Calculated properties

1. gas-phase DEA reaction ZnCl2 + e⁻ → ZnCl + Cl⁻: PBE0-D3(BJ)//ωB97X-D3(BJ) (remark: not checked against measurements) thermochemical threshold at 0 K 0.80 eV
2. gas-phase ion-pair formation e⁻ + TaCl5(PMe3) → TaCl5⁻ + PMe3⁺ + e⁻: PBE0-D3(BJ)//ωB97X-D3(BJ) (remark: not checked against measurements) thermochemical threshold at 0 K 6.57 eV
3. the gas-phase dissociative electron attachment e⁻ + Ge(OH)(hfac) → Ge(OH) + hfac⁻, hfac: hexafluoroacetylacetonato: B2GP-PLYP-D3(BJ)//ωB97X-D3(BJ) (remark: not checked against measurements) thermochemical threshold at 0 K 0.25 eV
4. gas-phase EI fragmentation pathway CHF2CH2 + e⁻ → C2H3F + F⁺ + 2e⁻, parent molecule: 2,2-difluoroethyl radical: PBE0-D3(BJ)//ωB97X-D3(BJ) (remark: not checked against measurements) thermochemical threshold at 0 K 19.80 eV
5. gas-phase dissociative ionization e⁻ + Si(O)Me2 → SiMe2⁺ + O + 2 e⁻: B2GP-PLYP-D3(BJ)//ωB97X-D3(BJ) (remark: not checked against measurements) thermochemical threshold at 0 K 14.24 eV
6. gas-phase dissociative ionization e⁻ + Nb(NtBu)Br3 → NbBr3⁺ + NtBu + 2 e⁻: B2GP-PLYP-D3(BJ)//ωB97X-D3(BJ) (remark: not checked against measurements) thermochemical threshold at 0 K 13.78 eV
7. gas-phase dissociative ionization e⁻ + LaH(OMe)2 → La(OMe)2 + H⁺ + 2 e⁻: r²SCAN-D4//ωB97X-D3(BJ) (remark: not checked against measurements) thermochemical threshold at 0 K 16.28 eV
8. gas-phase dissociative ionization e⁻ + tmeda → (CH3)2NCH2CH2N(CH2)CH3 + H⁺ + 2 e⁻, parent molecule: tetramethylethylenediamine: PBE0-D3(BJ)//ωB97X-D3(BJ) thermochemical threshold at 0 K 17.34 eV